{"formula": "gallium zinc oxide (amorphous, 1 Ga per 1 Zn)", "case": "O atom (bonded to 2 Ga and 1 Zn; 3.18 Å from the defect) at an O vacancy (charge 0; the missing O was bonded to 1 Ga and 3 Zn; nearest metals Zn at 1.4 Å, Zn at 1.8 Å, Zn at 2.1 Å, Ga at 2.2 Å and Ga at 3.5 Å)", "xc": "r²SCAN", "remark": "not checked against measurements; a learned potential made the glass; with the core hole its sign may differ", "initial-state O 1s core-level binding energy shift relative to the O average in the defect-free film [eV]": -0.39, "O 1s binding energy shift without final-state effects, relative to the same atom in the absence of the defect [eV]": 0.08}
{"formula": "gallium zinc oxide (amorphous, 1 Ga per 2 Zn)", "case": "O atom (bonded to 1 Ga and 3 Zn; 2.70 Å from the defect) at an O vacancy holding one H (charge +1; as H on metal; the missing O was bonded to 2 Ga and 1 Zn; nearest metals Ga at 2.1 Å, Zn at 2.3 Å, Ga at 2.4 Å, Ga at 3.0 Å and Zn at 3.2 Å)", "xc": "r²SCAN", "remark": "not checked against measurements; a learned potential made the glass; includes a lasting rearrangement of the glass; without the cell's charged background, about 0.2 eV higher per unit of positive charge; with the core hole its sign may differ", "initial-state O 1s core-level binding energy shift relative to the O average in the defect-free film [eV]": -0.07, "O 1s binding energy shift without final-state effects, relative to the same atom in the absence of the defect [eV]": 0.25}
{"formula": "low-density amorphous InGaZnO4 (5.24 g/cm³)", "case": "O atom (bonded to 1 In, 1 Ga and 2 Zn; 3.17 Å from the defect) at an O vacancy with one H 4.2 Å away (charge -1; as H on metal; the missing O was bonded to 2 In and 1 Zn; the metals nearest to the vacant site are In at 1.6 Å, In at 1.8 Å, Zn at 2.2 Å, Zn at 2.6 Å and In at 3.4 Å)", "xc": "r²SCAN", "remark": "not checked against measurements; a learned potential made the glass; metals trap two of the electrons, and in HSE06 such forms are almost never as stable as charge +1; without the cell's charged background, about 0.2 eV higher per unit of positive charge; with the core hole its sign may differ", "initial-state O 1s core-level binding energy shift relative to the O average in the defect-free film [eV]": 0.11, "O 1s binding energy shift without final-state effects, relative to the same atom in the absence of the defect [eV]": 0.56}
{"formula": "amorphous In-Zn oxide (In:Zn = 1:5)", "case": "O atom (bonded to 4 Zn; 3.04 Å from the defect) at interstitial H (charge -1; as H on metal; nearest metals Zn at 1.7 Å, In at 1.9 Å, Zn at 2.7 Å, Zn at 2.8 Å and Zn at 3.0 Å)", "xc": "r²SCAN", "remark": "not checked against measurements; a learned potential made the glass; usually not the lowest form at this charge; includes a lasting rearrangement of the glass; without the cell's charged background, about 0.2 eV higher per unit of positive charge; with the core hole its sign may differ", "initial-state O 1s core-level binding energy shift relative to the O average in the defect-free film [eV]": 0.12, "O 1s binding energy shift without final-state effects, relative to the same atom in the absence of the defect [eV]": 0.13}
{"formula": "indium gallium oxide (amorphous, 1 In per 5 Ga)", "case": "O atom (bonded to 3 Ga; 3.11 Å from the defect) at an O vacancy (charge 0; the missing O was bonded to 3 Ga; nearest metals Ga at 1.4 Å, Ga at 1.7 Å, Ga at 2.8 Å, Ga at 3.1 Å and Ga at 3.3 Å)", "xc": "r²SCAN", "remark": "not checked against measurements; a learned potential made the glass; includes a lasting rearrangement of the glass; with the core hole its sign may differ", "initial-state O 1s core-level binding energy shift relative to the O average in the defect-free film [eV]": 0.10, "O 1s binding energy shift without final-state effects, relative to the same atom in the absence of the defect [eV]": -0.08}
{"formula": "amorphous In-Ga-Zn oxide (In:Ga:Zn = 5:1:6)", "case": "O atom (bonded to 3 In and 1 Zn; 3.20 Å from the defect) at an O vacancy holding one H (charge +1; as H on metal; the missing O was bonded to 4 Zn; nearest metals Zn at 1.9 Å, Zn at 1.9 Å, Zn at 1.9 Å, Zn at 2.2 Å and Ga at 3.4 Å)", "xc": "r²SCAN", "remark": "not checked against measurements; a learned potential made the glass; without the cell's charged background, about 0.2 eV higher per unit of positive charge; with the core hole its sign may differ", "initial-state O 1s core-level binding energy shift relative to the O average in the defect-free film [eV]": -0.03, "O 1s binding energy shift without final-state effects, relative to the same atom in the absence of the defect [eV]": -0.18}